- ordered Sn0.6Ge0.1Si0.3 (P1), neutral Si antisite on the Sn site (site 4 of 6), 30-atom simulation cell, with respect to the elemental phases: DFT (PBEsol) formation energy 0.01 eV